| formula | functional | remark | result |
|---|---|---|---|
| IrCp(CO)2 adsorbed on Ir(111) | rev-vdW-DF2 | - | shortest adsorbate-surface Ir-Ir bond length 2.56 Å; shortest C-Ir distance (adsorbate C, surface Ir) 1.98 Å; maximum C-C bond length within the adsorbate 1.52 Å; longest iridium-carbon bond length in the adsorbate 2.14 Å; longest carbon-oxygen bond length in the adsorbate 1.18 Å |
| Ir(PF3)4 adsorbed on IrAl(110) exposing both Al and Ir atoms | rev-vdW-DF2 | some starts fell apart, so it may be short-lived | shortest adsorbate-surface Ir-Ir bond length 2.83 Å; shortest Ir-Al distance (adsorbate Ir, surface Al) 3.07 Å; shortest P-Ir distance (adsorbate P, surface Ir) 2.46 Å; shortest F-Al distance (adsorbate F, surface Al) 2.15 Å; longest iridium-phosphorus bond length in the adsorbate 2.33 Å; longest fluorine-phosphorus bond length in the adsorbate 1.68 Å |